r2SCAN predicts that a Si dangling bond (backed by two Si and one Ge, a centre of the Pb family) near the interface of SiO2 on Si0.75Ge0.25(001) strained to Si (0.9 Å into the Si0.75Ge0.25 from interface 1, total charge 0, reaction: Si• + H2S → Si-SH + H) (remark: one path at one site in one model; the released atom ends up bonded, not free; not checked against measurements) has an IS energy referenced to the separated reactants, neutral dangling bond and gas-phase H2S of 0.39 eV, an ETS − E(DB⁰) − E(H2S, gas) of 0.81 eV and a final-state energy, EFS, with the bare neutral dangling bond and H2S in the gas phase as the energy zero of -0.10 eV.